DFT results

Crystal  Symmetry  System  Method  Remark  Result  measured
ordered Ga<sub>0.75</sub>Al<sub>0.25</sub>As<sub>0.5</sub>Sb<sub>0.5</sub>  R3m, No. 160  +2% uniaxial strain along [1-100], other dimensions held  MACE-MPA-0 (machine-learned potential)  -  lowest Γ-point phonon frequency excluding acoustic modes (imaginary reported as negative) 41.10 cm-1  -
corundum-type indium(III) oxide  R-3c, No. 167  +0.75% biaxial strain in the (11-20) plane  DFT (r2SCAN)  -  lowest Γ-point phonon frequency excluding acoustic modes (imaginary reported as negative) 126.0 cm-1; mean high-frequency relative permittivity 4.497; direction-averaged n(0) 2.121  unstrained In2O3 (Ia-3): electronic permittivity = 4.5, refractive index = 1.95 (at 1250 nm)
ZrV<sub>4</sub>W  F-43m, No. 216  at 3 GPa  DFT (PBEsol)  -  lowest Γ-point phonon frequency excluding acoustic modes (imaginary reported as negative) 153.2 cm-1  -
Co<sub>2</sub>Al<sub>3</sub>  I4/mmm, No. 139  -  PET-OMat-S (machine-learned potential)  -  lowest Γ-point phonon frequency excluding acoustic modes (imaginary reported as negative) 168.5 cm-1  -
LuInGa<sub>2</sub>N<sub>4</sub>  I-4, No. 82  -  DFT (PBEsol)  -  lowest Γ-point phonon frequency excluding acoustic modes (imaginary reported as negative) 131.2 cm-1; mean high-frequency relative permittivity 6.821; direction-averaged n(0) 2.612; birefringence (n<sub>e</sub> − n<sub>o</sub>) -0.043  -
Zn<sub>2</sub>CuAs  Fm-3m, No. 225  -  hybrid DFT (HSE06)  -  lowest Γ-point phonon frequency excluding acoustic modes (imaginary reported as negative) 59.14 cm-1  -
InY<sub>2</sub>Ag  P4/mmm, No. 123  -  PET-MAD-S 1.6 (machine-learned potential)  -  lowest Γ-point phonon frequency excluding acoustic modes (imaginary reported as negative) 79.23 cm-1  -
LuScB<sub>2</sub>O<sub>6</sub>  R-3, No. 148  +1% uniaxial strain along [0001]  DFT (r2SCAN)  -  lowest Γ-point phonon frequency excluding acoustic modes (imaginary reported as negative) 128.9 cm-1  -
HfV<sub>3</sub>CN<sub>2</sub>  Imm2, No. 44  -  DFT (PBEsol)  -  lowest Γ-point phonon frequency excluding acoustic modes (imaginary reported as negative) 161.5 cm-1; electron-phonon coupling parameter 0.699; electronic mean free path at T = 300 K 2.074 nm  -
BAl2P3  Immm  -  PET-OMAD-S (machine-learned potential)  -  lowest Γ-point phonon frequency excluding acoustic modes (imaginary reported as negative) -485.7 cm-1  -
MgBeGe2P4  I-4  +2% biaxial strain in the (110) plane  DFT (PBEsol)  -  lowest Γ-point phonon frequency excluding acoustic modes (imaginary reported as negative) 113.1 cm-1  -
Ba<sub>2</sub>CaRuO<sub>6</sub>  I4/m, No. 87  -  DFT (PBEsol)  not the ground state  lowest Γ-point phonon frequency excluding acoustic modes (imaginary reported as negative) 32.33 cm-1  -